DFT results

Within DFT-r2SCAN, L12 Pt3Sn (space group Pm-3m, No. 221) is found to have a bulk modulus of 222 GPa. Sc5Te2 (space group Cmcm, No. 63) was studied in r2SCAN+rVV10, where its bulk modulus equals 72 GPa. Nb2VC2 (space group C2/c, No. 15) was studied in DFT-r2SCAN, where its bulk modulus equals 227 GPa. Within DFT-r2SCAN, Li3Ga(BO3)2 (space group P-1, No. 2) is found to have a bulk modulus of 73 GPa. Within DFT-PBEsol, ordered Zr0.5Ti0.5Si (space group Pmn21, No. 31) is found to have a bulk modulus of 153 GPa. Within DFT-r2SCAN, CdSiN2 (space group Pna21, No. 33) is found to have a bulk modulus of 191 GPa. Within DFT-r2SCAN, La6Zn2O10(O2) (space group Cm, No. 8) is found to have a bulk modulus of 114 GPa. Y11CrF36 (space group P1, No. 1) was studied in DFT-r2SCAN, where its bulk modulus equals 115 GPa. Ti2NbPd (space group P4/mmm, No. 123) was studied in r2SCAN+rVV10, where its bulk modulus equals 157 GPa. Within DFT-r2SCAN, Lu7Y8VO16(O2)8 (space group Cm, No. 8) is found to have a bulk modulus of 167 GPa. LiCr2B6 (space group P6/mmm, No. 191) was studied in DFT-r2SCAN, where its bulk modulus equals 164 GPa. Within DFT-PBEsol, B1 chromium monocarbide is found to have a bulk modulus of 304 GPa. Within DFT-r2SCAN, ScZn2Ge (space group P4/mmm, No. 123) is found to have a bulk modulus of 91 GPa. NaBi2FeO6 (space group R3) was studied in r2SCAN+U, where its bulk modulus equals 109 GPa. Pb2PtO6 (space group Pnnm, No. 58) was studied in DFT-r2SCAN, where its bulk modulus equals 105 GPa. Within r2SCAN+U, Cu2NiSiO5 (space group C2/m) is found to have a bulk modulus of 132 GPa.